First-principles data

formula & case & theory & remark & result \\
\hline
β-Si₃N₄(0001) with NH₂ and NH coverages of 6.0 and 6.0 nm⁻² & band of the C-C stretch of CH3 bonded to C (mixed with the rock of CH3 bonded to C; one mode per cell) at the reacting site after the step N-H* + Hf(NEtMe)4 → N-Hf(NEtMe)3* + HNEtMe, computational cell 1.5 nm² in area & PBEsol & not checked against measurements; the product may have lower forms; rough, from few k-points & per-cell infrared absorption intensity summed over x and y in the surface plane 1.1 km/mol \\
otherwise H-terminated Si(110) & band of the Si-C stretch of CH3 bonded to Si (mixed with the wag of SiH2 bonded to C and Si; one mode per cell) at the reacting site after the step SiH3CH3(g) → SiH2CH3* + H* (at two bonded surface atoms (bare Si and bare Si)), computational cell 1.3 nm² in area & PBEsol & not checked against measurements; the product may have lower forms; rough, from few k-points & per-cell infrared absorption intensity summed over x and y in the surface plane 5.6 km/mol \\
α-cristobalite SiO2(101) with 4.9 single silanols per nm² & band of the symmetric C-H stretch of CH3 bonded to N (2 modes per cell) at the reacting site after the step O-Hf(C5H5)(NMe2)2* → O-HfH(C5H5)(NMe2)* + MeN=CH2 (earlier: HfCp(NMe2)3 binds at O-H and loses NMe2 as HNMe2), 1.6 nm² cell & PBEsol & not checked against measurements; the product may have lower forms; rough, from few k-points & per-cell infrared absorption intensity summed over x and y in the surface plane 90 km/mol \\
a-InGaZnO₄ (6.9 OH/nm²) & band of the bend of OH bonded to In and Zn (the higher in wavenumber of 2 such; one mode per cell), computational cell 1.2 nm² in area & PBEsol & not checked against measurements; one small patch, and a learned potential made the glass; rough, from few k-points & per-cell infrared absorption intensity summed over x and y in the surface plane 85 km/mol \\
hydroxylated m-HfO₂(1̄11) (2.3 terminal OH and 2.3 μ-OH per nm²) & band of the symmetric C-H stretch of CH3 bonded to C (one mode per cell) at the reacting site after the step OH* + EtSH → SEt* + H2O, computational cell 1.3 nm² in area & PBEsol & not checked against measurements; the product may have lower forms; rough, from few k-points & per-cell infrared absorption intensity summed over x and y in the surface plane 44 km/mol \\
hydroxylated α-Al₂O₃(0001) slab bearing 15.3 bridging OH per square nanometer of surface & band of the bend of OH bonded to two Al and Hf (mixed with the bend of OH bonded to two Al; the highest in wavenumber of 3 such; one mode per cell) at the reacting site after the step O-H* + Hf(OMe)4 → O-Hf(OMe)3* + MeOH, computational cell 1.4 nm² in area & r2SCAN+rVV10 & not checked against measurements; the product may have lower forms & infrared band strength per cell for out-of-plane polarisation 52 km/mol \\
bare Ru(0001) & band of the symmetric Ru-F stretch of F bonded to three Ru (one mode per cell) at the reacting site before the step F* + BF2* → BF3 (earlier: BF3 dissociates at its bond to F), 1.0 nm² cell & PBEsol & not checked against measurements & infrared band strength per cell for out-of-plane polarisation 4.7 km/mol \\
zinc-blende ZnS(110), with one H2S for each top Zn, a third of them split into SH and H & band of the rock of SH2 bonded to Zn (mixed with the bend of SH bonded to Zn; the lower in wavenumber of 2 such; 3 modes per cell), 1.2 nm² cell & rev-vdW-DF2 & not checked against measurements & infrared band strength per cell for out-of-plane polarisation 1.8 km/mol \\
H-passivated Ge(001)-2×1 & band of the bend of H bonded to two Ge (mixed with the bend of GeH bonded to two Ge; the higher in wavenumber of 2 such; one mode per cell) at the reacting site after the step H* + H* → H2(g) (with both atoms from the first of two neighbouring top atoms that aren't dimerised (GeH-H and GeH-H); each site atom also has an outer H), computational cell 2.6 nm² in area & PBEsol & not checked against measurements; the product may have lower forms & infrared band strength per cell for out-of-plane polarisation 1.6 km/mol \\
GaN(101̄0) surface with each top-layer Ga capped by one OH and each top-layer N by one H & band of the bend of NH bonded to three Ga (the higher in wavenumber of 2 such; 10 modes per cell), computational cell 1.0 nm² in area & rev-vdW-DF2 & not checked against measurements & infrared band strength per cell for out-of-plane polarisation 20 km/mol \\